When the reaction Ru(acac)2(CO)2* + O* → Ru(acac)(CO)2* + CH3C(O)2CHC(CH3)O* on Ru(0001) (acac: acetylacetonate) is calculated with optB88-vdW//rev-vdW-DF2 (remark: the same calculation in rev-vdW-DF2 missed its lab check; only an estimate, as no saddle converged), the activation barrier from the separately adsorbed reactants is 1.02 eV.

When the surface reaction HBr* + O* → OH* + Br* on the Mo(111) surface is calculated with RPBE//rev-vdW-DF2, the activation barrier from the separately adsorbed reactants is 0.04 eV.